Calculated properties

[r2SCAN+rVV10] Mg/W co-substituted ZrO2 (monoclinic, P21/c) with cation fractions of 3.12% and 3.12%, respectively, fully relaxed Zr30MgWO64 supercell, one special quasi-random structure (remark: not checked against measurements): Hill bulk modulus = 164 GPa, Hill shear modulus = 90 GPa